Measurements on Au (fcc, Fm-3m) find a mean surface energy of 1.4 J/m². When the (311) surface of Au (space group Im-3m) (3.4 Å film) is calculated with HSE06 (remark: doubtful: it includes the strain energy of another functional's geometry), the surface energy σ is 1.03 J/m^2. We ran HSE06 on the (010) face of BaCu2Sb2Se6 (space group P-1) (6.8 Å film) and found that its ⟨dNN⟩ is 2.507 angstrom, its film thickness measured between the outermost atomic centers is 5.006 angstrom and its shortest interatomic distance d_min is 2.398 angstrom. We ran HSE06 on neutral interstitial gold in Sc5Rh2Au (space group Fmmm) (32-atom cell) and found that its density of states N(E) averaged over approximately EF ± 0.4 eV is 0.599 states/eV per atom. We ran r²SCAN on the (10-11) face of W7Ni6 (space group R-3m) (8.1 Å film) and found that its computed electronic band gap is 0.00 eV. When a neutral copper vacancy (site 1 of 2) in Ti2RhPtCu2Al2 (space group P-4m2) (32-atom cell, from the pure elements) is calculated with PET-OMAD-S (machine-learned potential), the defect formation energy is 0.37 eV. We ran HISS on BaCaS2 (space group P63/mmc) and found that its computed electronic band gap is 3.39 eV. When the (110) face of Sr2Cu (space group I4/mmm) (8.0 Å film) is calculated with HISS, the density of states N(E) averaged over approximately EF ± 0.2 eV is 0.803 states/eV per atom. When Mg3Rh2NiIn3 (space group P-62m) is calculated with GAM (remark: doubtful: it includes the strain energy of another functional's geometry), the ΔEf is -0.21 eV atom⁻¹.